Computed values

Na3CoO2 [P42/mnm, #136]; HLE16; maximum atom-resolved spin moment: 1.960 μB
SrCa3Al4O10 [P1]; r2SCAN meta-GGA; calculated bandgap energy: 4.13 eV
PtTa2Se6 [C2/m], sheet, 1 layer; mBEEF (remark: doubtful); work function: 5.28 eV
(10-11)-oriented SrOs2O6 surface [P-31m, #162], film thickness 6.8 Å; DFT (PBEsol); electron affinity: 4.00 eV
CdBe2Se3 [Cc]; r2SCAN meta-GGA; electron effective mass m*: 0.22 m₀
Ru2Ge3 [I4/mmm, #139]; r2SCAN meta-GGA; mass density: 9.588 g/cc; average nearest-neighbor distance ⟨d_NN⟩: 2.592 Å; average bond length from Ge to its 14 closest atoms: 2.847 Å [experimental value: Ru2Ge3 (orthorhombic, Pbcn): density 9.23 g/cm³]
(110)-oriented L21 ScPd2In surface, film thickness 4.6 Å; vdW-DF3-opt1; work function: 4.02 eV
TeSe2 [C2, #5], neutral interstitial Te (Te_i), Te-rich case, periodic cell with 24 atoms; DFT-LDA (remark: doubtful: it includes the strain energy of another functional's geometry); formation energy E_f: 1.29 eV
(010)-oriented Sc2S2Te surface [Immm, #71], film thickness 7.6 Å; HSE06 hybrid DFT; average nearest-neighbor distance ⟨d_NN⟩: 2.581 Å; height difference between the highest and lowest nuclei in the film: 6.396 Å; minimum atomic pair distance r_min: 2.450 Å
YbCu2 [P63/mmc, #194], Pd substituting for Cu (Pd_Cu) (site 1 of 2), substituted fraction x = 1/24; r2SCAN+rVV10; substitution energy E_sub: -1.08 eV
TiMoN [I41md, #109]; WC; ΔE_f: -1.09 eV/atom
MgTi2O4 [I41/amd, #141], Mn substituting for Ti (Mn_Ti), substituted fraction x = 1/8; HSE06 hybrid DFT (remark: doubtful: the cell isn't fully relaxed); substitution energy E_sub: 1.53 eV
Sr2CuO2ClBr [I4mm, #107], K substituting for Sr (K_Sr) (site 1 of 2), substituted fraction x = 1/10; r2SCAN meta-GGA; a-axis length: 3.945 Å; lattice parameter c: 16.98 Å; mean dopant–neighbour distance over the 4 closest atoms: 2.839 Å; per-atom volume change ΔV/V_0: -0.144 %
(100)-oriented Ta6VFe surface [I4/mmm, #139], film thickness 11.2 Å; PET-OMat-S (machine-learned potential); γ_surf: 2.28 J/m2
ordered SrMg2Sn0.5Ge1.5 [P-4m2, #115]; BEEF-vdW; density of states within about 0.4 eV of the Fermi energy: 0.222 states/eV per atom
SnGeSiC7 [Cm, #8]; r2SCAN meta-GGA; electron effective mass m*: 0.64 m₀
SrAu2SnSe3S [P1]; DFT (PBEsol) (remark: doubtful); electron effective mass m*: 0.40 m₀
Mg3Pd12Ga [P4/mmm, #123], Cu substituting for Pd (Cu_Pd) (site 4 of 5), substituted fraction x = 1/24; r2SCAN meta-GGA; density of states within about 0.4 eV of the Fermi energy: 0.741 states/eV per atom
KPbBi [P63mc], (10-10) surface, 4.0 Å film; MVS; IP: 4.36 eV
Co3Si2 [P-3m1, #164], Al substituting for Si (Al_Si), substituted fraction x = 1/12; WC (remark: doubtful: it includes the strain energy of another functional's geometry); substitution energy E_sub: 1.02 eV
Au8CuGe2 [C2/m]; DFT (PBEsol); a-axis length: 7.981 Å; cell parameter along the b axis: 10.64 Å; lattice parameter c: 4.865 Å; mass density: 15.84 g/cc; average nearest-neighbor distance ⟨d_NN⟩: 2.731 Å; lattice angle β of the conventional cell: 115.1 deg
(11-20)-oriented Ag3Cu4 surface [R-3m, #166], film thickness 6.8 Å; r2SCAN+SOC (remark: doubtful: the k-mesh, or the interpolation on it, may be too coarse); density of states within about 0.2 eV of the Fermi energy: 0.328 states/eV per atom
(100)-oriented Ag8Sb surface [I4/mmm, #139], film thickness 8.7 Å; DFT (PBEsol); work function: 4.32 eV
HfZr5GaSb2 [Amm2, #38]; DFT (PBEsol); volume per atom: 21.2 Å³ per atom
Ni6SiS2 [I4mm], (100) surface, 3.5 Å film; DFT (PBEsol); density of states within about 0.2 eV of the Fermi energy: 1.118 states/eV per atom
ZnSiO3 (zinc metasilicate) [Ibam, #72]; AM05; calculated maximum bandgap in the neighbourhood of the Fermi energy: 3.689 eV; calculated HOMO-LUMO gap: 3.689 eV
Mg2ScTi3S8 [R-3m, #166], As substituting for S (As_S) (next to 1 Mg and 3 Ti), substituted fraction x = 1/16; DFT (PBEsol) (remark: doubtful: the average over energy may be far from the value at the Fermi level itself, and can even change the other way); density of states within about 0.4 eV of the Fermi energy: 0.619 states/eV per atom
Al2Ga3N3As2 [C2, #5]; HSE06 hybrid DFT; mass density: 5.085 g/cc; average nearest-neighbor distance ⟨d_NN⟩: 2.030 Å; a-axis length: 10.87 Å; cell parameter along the b axis: 4.920 Å; lattice parameter c: 7.729 Å; lattice angle β of the conventional cell: 134.1 deg
Nb4Sn8S12Se11Cl [P3m1]; r2SCAN+D3(BJ); a-axis length: 7.300 Å; lattice parameter c: 18.22 Å
PbS (lead sulphide) [P63/mmc, #194], (11-20)-oriented surface, film thickness 4.1 Å; DFT (PBEsol); γ_surf: 0.28 J/m2
Y2IrPt3Al4 [P-4m2, #115], Ta substituting for Y (Ta_Y), substituted fraction x = 1/8; HISS; density of states within about 0.4 eV of the Fermi energy: 0.382 states/eV per atom
(100)-oriented V5Pd7 surface [C2/m, #12], film thickness 12.2 Å; DFT (PBEsol); work function: 4.54 eV